CsMnBr$_{3}$ (space group P6$_{3}$/mmc), +2% (0001) biaxial strain by HSE06 (remark: not the ground state) => calculated energy gap 3.59 eV
VC (space group P63/mmc), started as NiAs type by r²SCAN => calculated energy gap 0.00 eV [measured: VC (NaCl type, Fm-3m): band gap = 0 eV (a metal, no gap)]
Pb$_{3}$ZrTi$_{2}$O$_{9}$ (space group P4/mmm), pressurized to 1.5 GPa by PBEsol => calculated energy gap 1.59 eV
Mg4Pd2GaAl (space group P-6m2) by HSEsol => calculated energy gap 0.00 eV